Calculated properties

We ran PBE+D3 on the CaZn2As2 (11-20) surface [P-3m1] (film 4.2 angstroms in thickness) and found that its electron affinity is 3.18 eV.
When the CaAgGaSb2 (11-20) surface [P3m1] (film 4.5 angstroms in thickness) is calculated with PBEsol, the electron affinity is 3.56 eV.
We ran r²SCAN on the (001) face of ferruccite (sodium tetrafluoroborate) (film 3.4 angstroms in thickness) and found that its electron affinity is 1.03 eV.
When a sheet of ZrTiHf4S12 is calculated with LDA, the electron affinity is 5.70 eV.
We ran HSE03 on the (010) face of titanium orthosilicate (TiSiO4) [Cmmm] (film 15.7 angstroms in thickness) and found that its electron affinity is 6.28 eV.
We ran HSE06@PBE on a 2D form of 3R-tungsten disulfide (2 ML) (remark: doubtful) and found that its electron affinity is 3.51 eV.
We ran RPBE on a 2D form of MoSeTe [P-3m1] (2 ML) and found that its electron affinity is 4.27 eV.
When the (11-20) surface of MgZn4SSe4 [R3m] (8.0 Å film) is calculated with vdW-DF-C09, the electron affinity is 3.59 eV.
When the B2NP (11-20) surface [R3m] (film 5.8 angstroms in thickness) is calculated with HSE06, the electron affinity is 3.85 eV.
Experimentally, HfO2 (phase not stated) has an electron affinity of 2.7 eV. When the t-hafnium oxide (100) surface (film 7.2 angstroms in thickness) is calculated with LDA, the electron affinity is 2.55 eV.
Experimentally, SrO (Fm-3m) has an electron affinity of 1 eV. When the rock-salt strontium oxide (110) surface [Fm-3m] (film 5.4 angstroms in thickness) is calculated with PBEsol, the electron affinity is 1.80 eV.
When the ordered Ga0.4Al0.6P (010) surface [Cm] (film 7.7 angstroms in thickness) is calculated with HSE06@PBE, the electron affinity is 3.96 eV.
We ran HSE06@PBE on the Sn2ZnO3 (100) surface [C2/m] (film 8.9 angstroms in thickness) and found that its electron affinity is 2.75 eV.
We ran vdW-DF-cx on a sheet of GeTe and found that its electron affinity is 3.52 eV.
When the (11-20) face of zinc tin nitride (ZnSnN2) [R3m] (film 10.2 angstroms in thickness) is calculated with PBE, the electron affinity is 4.91 eV.
We ran HSE06 on the ScInO3 (11-20) surface [R-3] (film 10.7 angstroms in thickness) and found that its electron affinity is 3.60 eV.
When the wurtzite boron phosphide (10-10) surface [P63mc] (film 13.8 angstroms in thickness) is calculated with PBE+D3(BJ), the electron affinity is 4.47 eV.
We ran SCAN on the InGaPAs (11-20) surface [R3m] (film 4.1 angstroms in thickness) and found that its electron affinity is 3.62 eV.
We ran r2SCAN+D3(BJ) on the ordered Al0.5Ga0.5N (100) surface [P-4m2] (film 11.0 angstroms in thickness) and found that its electron affinity is 3.32 eV.
When the (110) face of zirconium nitride fluoride (ZrNF) [F-43m] (film 3.6 angstroms in thickness) is calculated with PBEsol, the electron affinity is 2.14 eV.
When a 2D form of orthorhombic silicon phosphide (2 ML) is calculated with PBEsol+D3, the electron affinity is 4.12 eV.
We ran PBEsol on the Si3CGe2 (100) surface [I-4m2] (film 3.6 angstroms in thickness) and found that its electron affinity is 4.23 eV.
When the (11-20) surface of MgZnTe2 [R3m] (6.6 Å film) is calculated with HSE06@PBE, the electron affinity is 3.34 eV.
Experimentally, NaCl (Fm-3m) has an electron affinity of 0.5 eV. We ran PBE+D4 on the (110) face of sodium chloride (NaCl) (film 9.9 angstroms in thickness) and found that its electron affinity is 1.96 eV.